Simulation summary

- Re4S3Se5 (P3m1): r2SCAN+rVV10+SOC volume per atom 19.5 Å³/atom